Calculations on Ti2Cu5Pd (space group I4/mmm, tetragonal) with HSE06 (remark: doubtful: the cell and its end members may not have kept one structure) yield an energy of mixing from TiPd3 and TiCu3 in the Pm-3m structure of -20.90 meV/atom.